LiAgAl2Se4 (I-4, #82), Sn_{Al} defect (site 2 of 2), 1 in 8; LAK; net spin magnetisation per cell 1 Bohr magnetons; maximum local spin moment 0.172 Bohr magnetons
IrNiCu2Al4 (Cmm2, #35), Co_{Ir} defect, 1 in 4; HSE06; substitution energy 1.85 eV
FeTi2O5 (Cmcm), (001) surface, 10.0 Å film; HSE06; surface energy 1.08 J/m2
FePtPd6Ni8 (Cmmm, #65); EAM (force field); compression modulus 159 GPa